First-principles data

Q: What does WC give for the (11-20) facet of CuYOS [R3m] (thickness t = 7.6 Å)?
A: The calculated E<sub>g</sub> is 1.7 eV.

Task: estimate the PBEsol result for MnAl<sub>12</sub> [Im-3].
Answer: calculated E<sub>g</sub> 0.0 eV

Task: estimate the r²SCAN result for Na<sub>4</sub>Ta<sub>3</sub>SbO<sub>12</sub> [P-1].
Answer: calculated E<sub>g</sub> 3.3 eV

Q: What does LDA give for K<sub>2</sub>PbP<sub>3</sub> [R-3m]?
A: The calculated E<sub>g</sub> is 0.0 eV.